Computed values

We ran ωB97M-V//ωB97X-D3(BJ) on TiOF⁺ formation from gas-phase TiOF2 (e⁻ + TiOF2 → TiOF⁺ + F + 2e⁻) (remark: not checked against measurements) and found that its 0 K thermochemical threshold energy is 14.15 eV.
When ReO2Cl⁺ formation from gas-phase ReO2Cl2 (e⁻ + ReO2Cl2 → ReO2Cl⁺ + Cl + 2e⁻) is calculated with CCSD(T)//ωB97X-D3(BJ) (remark: not checked against measurements; some of this molecule's thresholds have a large triples correction), the 0 K thermochemical threshold energy is 12.88 eV.